Simulation summary

bare W(100) slab, one impact of a neutral 25 eV He atom, θ = 0° from the surface normal, impact parameters b1 = 1.29 Å and b2 = 1.64 Å (both top-layer W), T_slab = 0 K, depth = 0 at the topmost host atom, negative above by r2SCAN molecular dynamics (remark: one trajectory, not a mean) → projectile kinetic energy at 0.4 fs 24.95 eV, projectile kinetic energy at 2.3 fs 24.81 eV, projectile kinetic energy at 4.1 fs 24.45 eV, projectile kinetic energy at 6 fs 23.50 eV, projectile kinetic energy at 8 fs 20.13 eV, projectile kinetic energy at 10.2 fs 16.61 eV
polar o-phase (Pca21) HfO2 (100) film with 6 layers of metal ions and vacuum on both sides, polar along c, each face carrying 2 HF per 25 Å² surface cell by r2SCAN+rVV10 (remark: not checked against measurements; sensitive to the arrangement of H; the k-mesh can miss a band edge) → EA (bulk band edge, mean of both faces) 2.60 eV
SiCl2 adsorbed on Si-terminated IrSi(011) (axes b < a < c) by RPBE//rev-vdW-DF2 (remark: the same calculation in rev-vdW-DF2 missed its lab check on binding energies; some starts fell apart, so it may be short-lived) → adsorption Gibbs free energy ΔG_ads(T, p) at T = 200 °C and p = 10 Pa, harmonic approximation -0.92 eV, adsorption Gibbs free energy ΔG_ads(T, p) at T = 300 °C and p = 10 Pa, harmonic approximation -0.66 eV, adsorption Gibbs free energy ΔG_ads(T, p) at T = 400 °C and p = 10 Pa, harmonic approximation -0.40 eV
CH2CCHCCH2 on Mo(111) by rev-vdW-DF2 (remark: this method missed its lab check) → formation energy relative to CH4(g) and H2(g) 3.90 eV
wurtzite AlN (space group P63mc), P on Al's site, in its lowest form at each charge by r2SCAN (remark: not checked against measurements) → relaxation volume (charge state -2, electron reservoir at the VBM) 11.5 Å3, defect relaxation volume in charge state -2 at EF = E_CBM -2.0 Å3, formation energy shift per percent of tensile biaxial (001) strain, q = -2, at EF = EV -313 meV/%, strain derivative of the defect formation energy for uniaxial stress along [100] (tensile strain positive), charge state -2, EF at the VBM, minimum over defect orientations -145 meV/%, maximum strain derivative of the defect formation energy over orientations, uniaxial tension along [100], charge state -2, Fermi level at the VBM -45 meV/%
splitting of chemisorbed Al(CH3)I into adsorbed Al(CH3) and an iodine adatom on Al-terminated Al3Ti(110) by r2SCAN+rVV10//rev-vdW-DF2 (remark: the same calculation in rev-vdW-DF2 missed its lab check; the top lies below the separated reactants or products) → energy barrier for the surface reaction from the adsorbed initial state 0.05 eV
Zr5AgPb3 (space group P63/mcm), r2SCAN structure by HSE06 → resistivity–mean free path product for transport along a, constant-λ approximation 49.7 ×10⁻¹⁶ Ω m², product of bulk resistivity and electron mean free path for current along c, with constant mean free path 10.8 ×10⁻¹⁶ Ω m², ρλ (constant λ, from direction-averaged σ) 22.6 ×10⁻¹⁶ Ω m²
gas-phase reaction Si(nBu)(OMe)3 → SiH(OMe)3 + C4H8, C4H8: 1-butene by PBE0-D3(BJ) (remark: not checked against measurements) → single-step enthalpy barrier at 298 K 311.2 kJ mol⁻¹, ΔS^‡ for one step at 298 K, 1 bar -27 J/(mol K)
hexagonal La2O3, Al atom occupying a La lattice site, charge +1, spin 1/2, about Cs symmetry, nucleus: La with 7 O at 2.35 to 2.74 Å, 2.74 Å from the atom with the most spin, mean of 2 alike by r2SCAN on HSE06 geometries → net unpaired spin inside the atomic Voronoi polyhedron -0.006 electrons
bond-breaking step that turns adsorbed Ti(NH)Cl into adsorbed Ti(NH) plus chlorine adatom on N/Ti-terminated TiN(100) by harmonic transition-state theory on rev-vdW-DF2 (remark: this method missed its lab check on barriers) → log10 k_fwd (s⁻¹) at 200 °C -2.7, log10 k_fwd (s⁻¹) at 300 °C 0.0, log10 k_fwd (s⁻¹) at 400 °C 1.9, log10 of the backward rate constant in site⁻¹ s⁻¹ at 300 °C and unit coverages 11.9
TaN(100) (cubic, clean, distorted), surface Ta atom (bonded to 5 N, and to F of the adsorbate; 0.5 Å below the adsorbate-free surface's top heavy atom; one of 2 alike) beside reacted F2 (split into 2 × F (on Ta)), adsorbed at a surface density of 0.65 × 10¹⁴ per cm² by PBEsol ΔSCF on r2SCAN+rVV10 geometries (remark: its lab check passed, but had no case like this; the thin slab distorts; the surface is metastable, as it has a lower form; the slab is probably too thin, so it may be 0.4 eV off; its calibration, in a metal, may not carry over; other products may be lower) → EB(Ta 4f7/2) (EF = 0, calibrated to one experimental line) 24.09 eV
CH3CH* ⟶ CH2CH* + H* at the Si-terminated (011) facet of PtSi (lattice constants b < a < c) by RPBE//rev-vdW-DF2 → energy barrier for the surface reaction from the adsorbed initial state 0.31 eV
beta′-AgCd by r2SCAN (VASP) (remark: not checked against measurements; the lattice has imaginary phonons at 295 K in one or more functionals) → resistivity–mean free path product, constant-λ approximation 9.08 ×10⁻¹⁶ Ω m²
interstitial H at the (131) twin boundary in C54 TiSi2, one solute atom per 0.73 nm², with a the shortest axis and c the longest by RPBE (remark: not checked against measurements) → Rice-Wang change in work of separation per solute atom, solute at its most stable site on either fracture surface (negative if embrittling) -0.48 eV
HfO2:Sr (Pca2₁, 6.25% cation-site substitution, 3.12% of O sites vacant for charge balance), stress-free boundary conditions, one quasirandom Hf30Sr2O62 simulation cell, whole-cell polarization switching that swaps polar and spacer layers by PBEsol (remark: the same calculation in r2SCAN+rVV10 missed its lab check; real films switch at far lower fields) → theoretical intrinsic coercivity from the steepest slope of the polarization-reversal path, forward 7.3 MV/cm, intrinsic Ec from the steepest slope of the path (backward) 4.6 MV/cm
Ga+Ta co-substituted ZrO2 with the tetragonal P42/nmc structure (cation-site fractions: 12.5% Ga, 12.5% Ta), fully relaxed, single Zr24Ga4Ta4O64 SQS by r2SCAN+rVV10 (remark: this method missed its lab check; the tetragonal cell is distorted, and is tetragonal only on average) → direction-averaged clamped-strain static permittivity 38.6, lowest eigenvalue of the clamped static dielectric tensor 18.3, intermediate principal component of the static permittivity tensor (clamped) 43.6, largest principal low-frequency dielectric constant, clamped (fixed strain) 53.8